Calculated properties

- O-vacancy complex with 2 N in place of 2 neighboring O, near the interface between amorphous Al2O3 and the amorphous SiO2 beneath it, in the amorphous Al2O3, 1.2 Å away from interface 1: HISS (remark: one site in one model; a nearby site is lower; a lower state of another sort isn't counted; includes a wider rearrangement of the stack; a lower structure may be missing; not checked against measurements) passivation energy E_pass with N2 and O2 molecules as atom reservoirs, negative for exothermic, at mid-gap E_F of amorphous Al2O3 7.08 eV